{"formula": "TiTaAl6", "sg": "Cmmm", "case": "point defect In_Al (site 3 of 3), 1 in 24", "xc": "SevenNet-0 (machine-learned potential)", "substitution energy [eV]": 0.88}
{"formula": "CdZn3S3Te", "sg": "P3m1", "case": "Se substituting for Te, 1 in 4", "xc": "PBEsol", "substitution energy [eV]": -0.79}
{"formula": "ThSiS", "sg": "I4/mmm", "case": "point defect As_Si, 1 in 10", "xc": "MACE-MPA-0 (machine-learned potential)", "substitution energy [eV]": -0.71}
{"formula": "GaAl3O6", "sg": "R3", "case": "point defect Zn_Al (site 1 of 3), 1 in 12", "xc": "SevenNet-0+D3(BJ) (machine-learned potential)", "substitution energy [eV]": 5.66}
{"formula": "MoSSe", "sg": "P-1", "case": "Sn substituting for Mo (site 1 of 2), 1 in 8", "xc": "PBE+D3(BJ)", "substitution energy [eV]": 4.83}
{"formula": "Mo2Se3Te", "sg": "P3m1", "case": "As substituting for Se (site 2 of 3), under -1.5% of biaxial strain in the (0001) plane, 1 in 27", "xc": "LDA", "remark": "doubtful: it includes the strain energy of another functional's geometry", "substitution energy [eV]": 1.31}
{"formula": "PbSi11", "sg": "P3m1", "case": "point defect Al_Si (site 5 of 11), 1 in 44", "xc": "PBEsol", "substitution energy [eV]": 0.51}
{"formula": "MoGeSi", "sg": "I4mm", "case": "point defect Al_Si, 1 in 9", "xc": "PBEsol", "substitution energy [eV]": 0.18}
{"formula": "SiSn", "sg": "P1", "case": "point defect B_Si (site 4 of 4), 1 in 16", "xc": "rVV10", "remark": "doubtful: it includes the strain energy of another functional's geometry", "substitution energy [eV]": 0.91}
{"formula": "4H-SnS2", "sg": "P63mc", "case": "P substituting for S (site 2 of 2), 1 in 16", "xc": "MACE-MPA-0+D3(BJ) (machine-learned potential)", "substitution energy [eV]": 1.90}
{"formula": "Ge3Si", "sg": "P2/m", "case": "point defect In_Ge (next to 3 Ge and 1 Si), 1 in 24", "xc": "PET-OMAD-S (machine-learned potential)", "substitution energy [eV]": 0.74}
{"formula": "SnGe5Si2", "sg": "P3m1", "case": "Ga substituting for Sn, 1 in 4", "xc": "PET-OMat-S (machine-learned potential)", "substitution energy [eV]": -0.16}